K4Br3Cl [Cmmm] was studied in r2SCAN+rVV10, where its m*_DOS (electrons) equals 0.40 m_0, its N_c at room temperature equals 6.3e+18 per cm³, its gap to the next-higher conduction band equals 1.10 eV, its hole effective mass m_p* equals 4.1 m_0, its m*_DOS,h equals 4.5 m_0 and its valence band effective density of states N_v at room temperature equals 2.4e+20 per cm³.

Nb6W2Mo [#12] was studied in DFT (r2SCAN), where its ε″ (interband, 0.5 eV) equals 70, its ε″ (interband, 0.75 eV) equals 36, its ε″ (interband, 1 eV) equals 25, its ε″ (interband, 1.25 eV) equals 22, its ε″ (interband, 1.5 eV) equals 22 and its ε″ (interband, 2 eV) equals 24.

FeAuO4 [#109] was studied in r2SCAN+U, where its bulk modulus divided by modulus of rigidity equals 2.58, its speed of longitudinal sound waves equals 6.21 km/s, its v_t equals 3.14 km/s, its average sound velocity equals 3.52 km/s, its θ_D equals 473 K and its glass limit of κ_lat equals 1.4 W m-1 K-1.

Rb2GeTeSe2 [#12] was studied in r2SCAN+rVV10, where its ΔE(VB1–VB2) equals 0.19 eV.